Computed values

Au3Sb4Sr2Zr (space group P-4m2, #115), fixed Sr2ZrPd3Sb4 cell
functional: MACE-MPA-0 (machine-learned potential)
C44: 16.41 GPa
Poisson's ratio from the Hill-averaged bulk and shear moduli: 0.409

Y2Ni8SiGe (space group Immm), -1% biaxial strain in the (001) plane
functional: GGA-PBEsol
D(E) averaged from about 0.4 eV below to about 0.4 eV above EF: 0.645 states/eV per atom
ΔE vs. the undeformed cell: 2.597 meV per atom
⟨σ∥⟩ (tension positive): -3.195 GPa